Computed values

| Compound | Symmetry | Case | Method | E_f [eV atom⁻¹] |
|---|---|---|---|---|
| La3BeSb5 | P63/mcm | no spin | r2SCAN+rVV10 | -0.83 |
| Mg4In2N | I41/amd | - | r2SCAN meta-GGA | -0.40 |
| full-Heusler AlTaFe2 | - | - | r2SCAN meta-GGA | -0.29 |
| tetragonal Al2AgLiS4 | #82 | - | r2SCAN meta-GGA | -1.19 |